Computed values

compound & symmetry & system & functional & remark & result \\
\hline
ordered InP$_{0.4}$Sb$_{0.6}$ & Cm & $\mathrm{Pb_{In}}$ (site 3 of 5), 1 in 15 & DFT-HSE06 & doubtful & total magnetization of the cell 0.999 μB; max. atomic spin moment m$_s$ 0.055 μB \\
Bi$_2$CdMgNaRb & Pmm2 & - & DFT-PBEsol & - & Debye temperature from elastic constants 131.3 K \\
SnCdPb$_2$Te$_4$ & R3m & $\mathrm{Va_{Pb}}^{0}$ (site 1 of 2), 32-atom cell, from the pure elements & vdW-DF3-opt1 & doubtful: it includes the strain energy of another functional's geometry & ΔE$_f$ 1.68 eV \\
SnPd$_2$Sc$_2$ & R$\bar{3}$m & $\mathrm{Sc_{Pd}}^{0}$, 35-atom cell & DFT-HSE06 & - & near-Fermi-level density of states (DOS, window half-width ≈ 0.4 eV) 0.354 states/eV per atom \\
Ga$_2$Ag$_3$Sr & C2/m & - & PET-OMat-S (machine-learned potential) & - & G$_{VRH}$ 16.08 GPa; VRH Young's modulus 43.74 GPa; Voigt-Reuss-Hill Poisson ratio ν$_{VRH}$ 0.360; polycrystalline P-wave velocity 3.261 km/s; v$_t$ (polycrystal) 1.524 km/s; Debye temperature from elastic constants 182.3 K \\
YCuP & I41md & (110) surface, 6.9 Å film & WC & - & calculated bandgap energy 0.00 eV \\
HgTi & P4/mmm & - & MVS & - & near-Fermi-level density of states (DOS, window half-width ≈ 0.2 eV) 0.629 states/eV per atom; avg. Fermi velocity v$_F$ 4.977 10⁵ m/s; degree of spin polarisation around E$_F$ 17.74 %; max. atomic spin moment m$_s$ 0.930 μB \\
Hf2TaPt9 & P4/mmm & neutral Pt vacancy (site 2 of 4), 24-atom cell & DFT-r2SCAN & - & average nearest-neighbor outward relaxation at the defect site -0.033 Å; max. displacement of host atoms 0.092 Å \\
NbBiO$_4$ & P$\bar{1}$ & $\mathrm{Sr_{Bi}}$ (6-fold site), 25% Sr & r2SCAN+rVV10 & - & total magnetization of the cell 1 μB; max. atomic spin moment m$_s$ 0.177 μB \\
VSnInBr$_6$ & P312 & $\mathrm{Tl_{In}}$, 1 in 6 & DFT-PBEsol & - & total magnetization of the cell 12 μB; max. atomic spin moment m$_s$ 1.995 μB \\
Al$_4$CuRu & - & thin (100)-oriented layer, about 12 Å thick, with Ga for the outermost Al & DFT-PBEsol & - & calculated bandgap energy 0.00 eV \\
Zn$_2$Ba(110) slab & Imma & 10.5 Å film & AM05 & doubtful: it includes the strain energy of another functional's geometry & γ$_{surf}$ 1.04 J/m² \\
ordered Zr$_{0.5}$Ti$_{0.5}$S$_2$ & P2/m & - & MACE-MPA-0+D3(BJ) (machine-learned potential) & - & V/N 20.7 Å³ per atom \\
CdZn6Se3Te4 & Cm & Bi substituting for Te (site 2 of 4), 1 in 12 & r2SCAN+D3(BJ) & doubtful: the moment doesn't fit the electron count, so bands are partly filled on this k-mesh & total magnetization of the cell 0.556 μB; max. atomic spin moment m$_s$ 0.118 μB \\
Ni$_2$Ti$_2$GeSi(010) slab & Pmc2$_1$ & 21.1 Å film & HISS & - & near-Fermi-level density of states (DOS, window half-width ≈ 0.2 eV) 0.201 states/eV per atom \\
Mo$_3$HfSe$_2$Te$_6$ & P3m1 & $\mathrm{Br_{Te}}$ (site 6 of 6), 1 in 24 & DFT-HSE06 & - & near-Fermi-level density of states (DOS, window half-width ≈ 0.4 eV) 0.145 states/eV per atom \\
Al$_3$In$_2$RhY$_3$(10$\bar{1}$0) slab & P$\bar{6}$2m & 12.3 Å film & DFT-r2SCAN & - & average nearest-neighbor distance 2.778 Å; slab thickness d between the centres of the outermost atoms 10.87 Å; min. internuclear distance 2.671 Å \\
Cu4BeZnGe2Se6Te2 & Pm & - & PET-MAD-S 1.6 (machine-learned potential) & - & bulk modulus 61 GPa \\
Y$_2$Cs$_2$S$_3$Te & P3m1 & - & r2SCAN+D3(BJ) & - & calculated bandgap energy 1.32 eV \\
rammelsbergite (NiAs$_2$) & Pnnm & (100) slab, 9.5 Å film & DFT-PBEsol & - & near-Fermi-level density of states (DOS, window half-width ≈ 0.2 eV) 0.335 states/eV per atom \\
Pt3Ag2 & I4/mmm & - & MACE-MPA-0 (machine-learned potential) & - & G$_{VRH}$ 49.91 GPa; VRH Young's modulus 135.4 GPa; c$_{11}$ 269.4 GPa; c$_{12}$ 84.22 GPa; c$_{13}$ 131.0 GPa; c$_{33}$ 187.1 GPa \\
ordered CdS$_{0.25}$Se$_{0.75}$ & Pmn2$_1$ & $\mathrm{Sb_{Se}}$ (site 1 of 2), 1 in 12 & SevenNet-0 (machine-learned potential) & - & substitution energy 1.32 eV \\
Ni$_3$Rh(111) slab & Pm$\bar{3}$m & 4.1 Å film & r2SCAN+rVV10 & - & near-Fermi-level density of states (DOS, window half-width ≈ 0.2 eV) 1.041 states/eV per atom; degree of spin polarisation around E$_F$ -71.33 %; max. atomic spin moment m$_s$ 0.975 μB; M$_{orb}$ for the most magnetic atomic species 0.085 μB \\
Ag4Al3 & C2/m & (100) surface, 11.0 Å film & HSE12s & doubtful: it includes the strain energy of another functional's geometry & γ$_{surf}$ 0.99 J/m² \\
SnCoSc$_2$O$_6$ & R3 & $\mathrm{N_{O}}$ (site 1 of 2), 1 in 24 & DFT-PBEsol & doubtful: two programs disagree under PBEsol & substitution energy 3.77 eV \\
KCsTeCl$_4$I$_2$ & I$\bar{4}$m2 & - & DFT-PBEsol & - & V/N 34.8 Å³ per atom \\
Y5Pd4Ga & P4/mmm & neutral B interstitial, 40-atom cell, from the pure elements & DFT-PBEsol & - & ΔE$_f$ 0.90 eV \\
WScF$_6$ & Fm$\bar{3}$m & $\mathrm{H_{i}}^{0}$, 32-atom cell & mBEEF & - & near-Fermi-level density of states (DOS, window half-width ≈ 0.4 eV) 0.959 states/eV per atom \\
Pt$_3$Ge$_2$Si$_2$(001) slab & C2/m & 10.0 Å film & DFT-PBEsol & - & γ$_{surf}$ 1.28 J/m² \\
C15 Cr$_2$Ta & - & $\mathrm{Li_{Cr}}$, 1 in 16 & HSE03 & - & near-Fermi-level density of states (DOS, window half-width ≈ 0.4 eV) 0.528 states/eV per atom \\
Al$_7$P$_2$As$_3$Sb$_2$ & R3m & $\mathrm{Va_{As}}^{0}$ (site 3 of 3), 56-atom cell & DFT-HSE06 & doubtful & total magnetization of the cell 0.500 μB; max. atomic spin moment m$_s$ 0.024 μB \\
WNb$_2$Si$_6$ & C222 & - & r2SCAN+SOC & - & V/N 14.1 Å³ per atom \\